Computed values

DFT-LDA run on Sb4S3Te3 (Immm), under 8 GPa pressure finished: density of states N(E) averaged over approximately EF ± 0.2 eV = 0.504 states/eV per atom
r²SCAN run on Zn2HgCdS4 (P3m1) (remark: doubtful) finished: static εr = 11